Calculated properties

When UNi5 (F-43m, No. 216) (under biaxial strain of +1% in the (001) plane) is calculated with PBEsol (remark: without LO-TO splitting), the highest optical phonon frequency at Γ is 408 cm^-1.